Calculated properties

When AuPdLa<sub>2</sub> [Pmc2<sub>1</sub>] is calculated with r2SCAN meta-GGA, the lightness (L*) is 76, the CIE 1976 a* coordinate is -1, the color parameter b* is 8 and the CIELAB chroma C* is 8. We ran r2SCAN meta-GGA on Cr<sub>5</sub>Mo<sub>3</sub> [Cmmm] and found that its (ρλ)_max (worst transport axis) is 67.2 ×10⁻¹⁶ Ω m². When Co13Ga9 [C2/m] is calculated with r2SCAN meta-GGA, the atomic volume is 12.2 Å³ per atom. When Ca3Ni6SiB2 [R-3m] is calculated with r2SCAN meta-GGA, the real part of the dielectric function at 633 nm is -4.8 and the imaginary part of the dielectric function at 633 nm is 12. When Ti6Fe5Ge [Immm] is calculated with r2SCAN meta-GGA, the Ti–Fe nearest-neighbor distance is 2.58 Å and the Ti–Ge nearest-neighbor distance is 2.67 Å. We ran r²SCAN+rVV10 on Fr2Ag2TiS4 [P42/mcm] and found that its Ti–S nearest-neighbor distance is 2.29 Å, its Ag–S nearest-neighbor distance is 2.55 Å and its Fr–S nearest-neighbor distance is 3.62 Å. We ran r²SCAN+rVV10 on orthorhombic Li4RbCsSb2 [No. 25] and found that its m<sub>e</sub>* along b is 0.23 m_e, its electron effective mass along [001] is 0.28 m_e and its electron effective mass along a is 0.45 m_e. When LaVF5 [C2/c] is calculated with r²SCAN+U shifted to the HSE06 gap, the refractive index for 589 nm light polarised parallel to the c-axis is 1.50, the real part of the refractive index for E ∥ b at 589 nm is 1.51 and the refractive index along a* (λ = 589 nm) is 1.56. When cubic V2MoCr [F-43m, cubic] is calculated with r2SCAN meta-GGA, the atomic volume is 13.3 Å³ per atom. When HfHg<sub>2</sub>K<sub>2</sub>I<sub>6</sub> [C2/m] is calculated with r²SCAN+rVV10, the number of 3p electrons per potassium atom in filled states is 6.0, the normalized first moment of the occupied K 3p projected density of states about the VBM is -13.85 eV, the number of 5d electrons per mercury atom in filled states is 10, the normalized first moment of the occupied Hg 5d projected density of states about the VBM is -4.92 eV, the number of 5d electrons per hafnium atom in filled states is 2.6 and the number of 5p electrons per iodine atom in filled states is 5.4. When C<sub>14</sub>H<sub>6</sub>S<sub>4</sub> [C2/c] is calculated with r²SCAN with spin–orbit coupling, the hole-band spin splitting is 0.00 meV, the valence-band linear Rashba/Dresselhaus spin-splitting coefficient is 0.00 eV Å, the spin-orbit-induced spin splitting in the conduction band is 0.00 meV and the conduction-band spin-splitting constant α is 0.00 eV Å. When RuCoLa<sub>4</sub> [P2<sub>1</sub>/c] is calculated with r2SCAN meta-GGA, the E<sub>f</sub> is -0.13 eV per atom.